- reaction Al(CH3CH(CH2)CH3)2(hfac)* → Al(CH3CH(CH2)CH3)(hfac)* + CH3CH(CH2)CH3* on Al/Cu-terminated θ-CuAl2(101), hfac: hexafluoroacetylacetonate: optB88-vdW//rev-vdW-DF2 (remark: this method puts whole depositions too far uphill; the surface itself rearranges) ΔE_rxn (species adsorbed separately) -0.49 eV
- amorphous InGaZnO_x (In/Ga/Zn molar ratio 2/1/3), O atom (bonded to 4 Zn; 3.02 Å from the defect) at an O vacancy holding one H (charge +1; as H on metal; the missing O was bonded to 1 In, 1 Ga and 2 Zn; nearest metals Zn at 1.8 Å, Zn at 1.9 Å, In at 2.2 Å, Ga at 2.3 Å and Zn at 3.4 Å): LAK on r²SCAN geometries (remark: such values missed their lab check; a learned potential made the glass) ¹⁷O QCC (C_Q) -2.31 MHz